Calculated properties

Calculations on tetragonal Ca₂CdSe₂F₂ (P4̄m2, tetragonal) with r2SCAN meta-GGA yield a V/N of 20.0 Å³ per atom. Calculations on Sr2Pd (Fm-3m) with DFT (PBEsol) yield a V/N of 33.2 Å³ per atom.